When HfPt$_{3}$S$_{8}$ (space group No. 164) (-3% (0001) biaxial strain) is calculated with MACE-MPA-0+D3(BJ) (machine-learned potential) (remark: without LO-TO splitting), the maximum zone-center phonon frequency (no LO-TO splitting) is 348 cm^-1.